First-principles data

According to HSE06, the (010) surface plane of monoclinic Zn$_{2}$SnAs$_{3}$ [Cc] (t$_{film}$ = 18.3 Å) has a computed band gap of 0.00 eV. According to SCAN+rVV10, P substituting for Se (next to 4 Cd) in Cd3Hg3S4Se2 [P3m1] (1 in 6) (remark: doubtful: it includes the strain energy of another functional's geometry) has a substitution energy of 2.15 eV. According to HSE06+D3, a two-dimensional structure of monoclinic ZrPtSSe$_{3}$ [Pm] (thickness of 3 layers) has a cleavage energy of 0.31 J/m2. According to PBEsol, monoclinic Cu$_{2}$HfS$_{3}$ [P2$_{1}$/m] has a computed smallest direct gap of 0.540 eV. According to LDA, In6As5Sb [P-1] has a density of states within about 0.4 eV of the Fermi level of 0.493 states/eV per atom. At the PBEsol level, a neutral aluminum-on-cerium antisite in tetragonal CePdAl$_{3}$ (25-atom supercell) shows a largest spin moment on one atom of 0.273 μB. According to r2SCAN, monoclinic TaNbN [Cm] has a computed band gap of 0.00 eV. At the PET-MAD-S 1.6 (machine-learned potential) level, platinum substituting for iridium in tetragonal CaZrIr$_{4}$Si$_{4}$ [P4/mmm] (substituted fraction x = 1/12) shows a substitution energy of 0.20 eV. At the HSE03 level, orthorhombic MgB$_{4}$ [Pnma] shows a computed widest gap near the Fermi level of 0.579 eV and a computed gap between filled and empty levels of 0.579 eV. According to vdW-DF-cx, the neutral palladium self-interstitial in triclinic SrPd$_{2}$Bi$_{2}$ [P$\bar{1}$] (30-atom supercell) has a density of states within about 0.4 eV of the Fermi level of 0.469 states/eV per atom. According to r2SCAN, a neutral tin vacancy in tetragonal Ti$_{2}$TaSn [P4$_{2}$/mmc] (32-atom supercell, referenced to the pure elements) has a formation energy of 4.46 eV. At the r2SCAN level, the (100) surface plane of trirutile ZnTa$_{2}$O$_{6}$ (t$_{film}$ = 9.5 Å) shows a surface energy of 1.11 J/m2. According to B1WC, Mo substituting for Sb (site 1 of 3) in SbTe [P-3m1] (1 in 18) has a computed widest gap near the Fermi level of 0.379 eV, a computed gap between filled and empty levels of 0.379 eV, a net spin moment of the cell of 3 μB and a largest spin moment on one atom of 2.293 μB. At the N12 level, the (110) surface plane of tetragonal Rh$_{5}$CoAl$_{4}$ [P4/mmm] (t$_{film}$ = 8.3 Å) shows a magnetic moment of 0.27 μB/atom. According to PBEsol, the (100) surface plane of orthorhombic CaPdZn$_{2}$Ge [Imm2] (t$_{film}$ = 6.2 Å) (remark: doubtful: the cell's symmetry or starting geometry may have kept it from a lower structure) has a work function of 3.92 eV. At the HISS level, tetragonal Zr$_{5}$Te$_{4}$ [I4/m] shows a density of states within about 0.2 eV of the Fermi level of 0.502 states/eV per atom. According to PET-OMat-S (machine-learned potential), orthorhombic Mg$_{2}$Y$_{3}$Au$_{2}$AgIn [Amm2] (remark: doubtful: it relaxed to a cell whose proportions differ from the given one's by over 8%) has a volume of 23.2 Å³/atom. At the PBEsol level, copper substituting for nickel in tetragonal Pt$_{2}$NiZn [P4/mmm] (substituted fraction x = 1/8) (remark: doubtful: the cells may be in different spin or electronic states, so their differences needn't come from the stated change) shows a substitution energy of -0.15 eV. According to HSE06, chalcopyrite CuAlS2 [I-42d] (remark: doubtful: it includes the strain energy of another functional's geometry) has a formation energy of -0.97 eV/atom. At the SCAN0 level, monoclinic Sr$_{4}$Sn$_{2}$PO$_{7}$ [Cm] (near configuration) (remark: doubtful: it includes the strain energy of another functional's geometry) shows an interaction energy of the pair (negative for attraction) of -4.557 eV. According to AM05, a (110) surface slab of Ba$_{3}$Ag$_{5}$ (ca. 9 Å thick) has a work function of 1.49 eV. At the PBEsol level, a neutral nickel vacancy (4-fold site) in monoclinic TiCoNi$_{2}$Si$_{2}$ [P2$_{1}$/m] (24-atom supercell) shows a density of states within about 0.4 eV of the Fermi level of 0.690 states/eV per atom. At the r2SCAN level, cadmium substituting for indium in rhombohedral HgInAsSe [R3m] (substituted fraction x = 1/7) shows a substitution energy of 1.03 eV. At the r2SCAN level, the tetragonal RuHfPb2O6(100) surface [No. 87] (11.3 Å thin film) shows a mean distance to the nearest neighbour of 2.071 Å, a distance between the film's outermost nuclei of 10.93 Å and a shortest distance between two atoms of 1.781 Å.